Simulation summary

r2SCAN+rVV10 gives rhombohedral Ba$_3$V$_2$O$_8$(0001) with a tetragonal TeO$_2$(101) overlayer an interface separation energy of 0.56 J m-2, a minimum distance across the interface d$_{min}$ of 2.03 Å and an interface dipole (ID) of 1.76 eV.